First-principles data

We ran HISS on the (11$\bar{2}$0) surface plane of trigonal LaZrNi$_2$Ge$_2$ (P$\bar{3}$m1, trigonal) (8.3 Å film) and found that its calculated band gap E$_g$ is 0.00 eV.
When monoclinic Sr$_4$N$_2$FBr (C2/m, monoclinic) is calculated with B3PW91, the calculated band gap E$_g$ is 3.06 eV.
We ran r2SCAN on hexagonal VCoSi (P6$_3$mc, hexagonal) and found that its calculated band gap E$_g$ is 0.00 eV.
We ran HSE06 on the (11$\bar{2}$0) surface plane of rhombohedral Ru$_2$Ni$_2$Cu$_3$ (R3m, rhombohedral) (6.4 Å film) and found that its calculated band gap E$_g$ is 0.00 eV.